Calculated properties

- NiAl₂O₄ [I4₁/amd], beryllium substitutional on nickel, site fraction 1/4: BEEF-vdW (remark: doubtful: it includes the strain energy of another functional's geometry) substitution energy E_sub -4.01 eV
- SrIr2Ge2 [I4/mmm]: r2SCAN+SOC formation enthalpy -0.70 eV per atom
- Zr₂Ir₂CoNiAl₂ [P4̄m2], neutral missing cobalt atom, 32-atom cell, chemical potentials of the pure elements: DFT (PBEsol) E_form 0.18 eV
- Mg2Hf2Ti [I4/mmm], neutral Hf vacancy, 25-atom cell: r2SCAN meta-GGA mean radial displacement of the defect's first coordination shell (positive outward) 0.011 Å, greatest distance moved by any host atom 0.101 Å
- Hf₆IrSb₂ [P31m]: DFT-LDA DOS within ~0.4 eV of EF 0.665 states/eV per atom
- LiCl₂(100) [P1̄], 10.5 Å thick: HISS computed direct band gap 5.112 eV
- SrCo₂O₃ [Cmmm]: HSE06 hybrid DFT highest spin magnetic moment among all atomic sites 0.934 μ_B
- Sc₂ZrN₂(112̄0) [R3̄m], 9.6 Å thick: HSE06 hybrid DFT computed VBM–CBM gap 0.00 eV
- Pt₃S₂O₂ [P4₂32]: SevenNet-l3i5 (machine-learned potential) maximum zone-centre vibrational frequency of the computational cell 439.1 cm⁻¹
- Tl₄ZnHgSn₂S₈ [P2]: r2SCAN meta-GGA electron effective mass m* 0.68 m_0
- Cs₂SrZn₂Se₄(010) [C2/m], 4.2 Å thick: MS0 ionization potential (IP) 4.46 eV
- Au₂GaTe₃ [Cc]: optB88-vdW DOS within ~0.4 eV of EF 0.389 states/eV per atom
- Fe₃RuGa₂ [P1]: r2SCAN meta-GGA DOS within ~0.4 eV of EF 0.501 states/eV per atom, spin polarization around the Fermi energy -39.47 %, highest spin magnetic moment among all atomic sites 2.982 μ_B, mixing enthalpy with respect to Cmcm Fe₂Ga and Cmcm Ru₂Ga -8.563 meV per atom
- CaRhO₃ [Cmcm]: r2SCAN-L magnetic moment 0.20 Bohr magnetons per atom
- Cs₅CuSb₂ [R3̄m]: TPSS computed VBM–CBM gap 0.96 eV
- Fe₃Co₂(110) [P4/mmm], 4.0 Å thick: HSE06 hybrid DFT E_vac − EF 4.59 eV